Simulation summary

| Formula | Symmetry | System | observed | Method | Calculated band gap [eV] |
|---|---|---|---|---|---|
| VSe2H | - | sheet, two layers, parallel, Se over Se | - | HISS | 2.1 |
| orthorhombic PdSi | - | - | band gap = 0 eV (B31, a metal, no gap) | AM05 | 0.0 |
| MoSi | #62 | - | - | PBEsol+DMFT | 0.0 |
| TiRhCu4 | #216 | - | - | WC | 0.0 |
| Au | Im-3m | - | Au (phase not stated): band gap = 0 eV (a metal, no gap) | r2SCAN-L | 0.0 |
| Ca4Mg3Cd | Im-3m | - | - | DFT-PBEsol | 0.0 |
| LuAgTe2 | P-3m1 | - | - | B1WC | 1.4 |
| Pb3SnSe2Te2 | Cm | - | - | DFT-PBEsol | 0.2 |
| Zr2Ti2TeSSe6 | #6 | 2 + 2 superlattice | - | HSE06+D3(BJ) | 0.0 |
| Eu2Li2Te2HF | P-4m2 | 1 + 1 superlattice | - | PBEsol0 | 2.7 |
| Ni2SnTe2 | - | sheet, two layers, parallel, Te over Te | - | HSE06+D3(BJ) | 0.0 |
| VSeS | #156 | 3 + 3 superlattice | - | MS1 | 0.0 |
| MgZrCo2Ni2 | Imm2 | 1 + 1 superlattice | - | HLE17 | 0.0 |
| Ca4Cu3Ag3Ga2 | #166 | 1 + 1 superlattice | - | r2SCAN+SOC | 0.0 |
| CuSiAsTe | #160 | - | - | DFT-PBEsol | 0.0 |
| NbSeS | #12 | - | - | HSE06+D3(BJ) | 0.0 |
| TaSbRh6 | #123 | 2 + 2 superlattice | - | DFT-HSE06 | 0.0 |
| D022 TaAl3 | I4/mmm | - | band gap = 0 eV (metallic, no gap) | DFT-HSE06 | 0.0 |
| Au2NiGa | #139 | - | - | DFT-HSE06 | 0.0 |
| Ni2In3 | P-3m1 | - | - | DFT-r2SCAN | 0.0 |
| BaNi3 | #166 | - | - | DFT-PBEsol | 0.0 |
| MnNiS2 | #115 | - | - | DFT-r2SCAN | 0.0 |
| SnS2 | #122 | - | SnS2 (2H): band gap = 2.18 eV | evGW@r2SCAN | 4.0 |
| Cu2As2SeS | #26 | 1 + 1 superlattice | - | DFT-r2SCAN | 0.0 |